Task: estimate the RPBE//rev-vdW-DF2 result for Ru(Me-amd)2(CO)2 adsorbed on Ru(0001) precovered with 5.7 CO per nm² (1.59 nm² cell, Me-amd: N,N'-dimethylacetamidinate) (remark: the same calculation in rev-vdW-DF2 missed its lab check on clean surfaces).
Answer: binding energy to the surface (negative if bound) 1.27 eV and ΔE_ads relative to the clean surface (positive = weaker adsorption) 2.05 eV

Q: What does rev-vdW-DF2 give for N2O on Mo(110) in the presence of preadsorbed acac (2.3 ligands/nm²) (1.75 nm² cell, acac: acetylacetonate) (remark: this method missed its lab check on clean surfaces; the layer rearranges into a higher form than its reference, and a lower one may exist; an adsorbed state may be short-lived; it may split as it lands; the layer has a lower arrangement that the search missed)?
A: The binding energy to the surface (negative if bound) is -2.82 eV.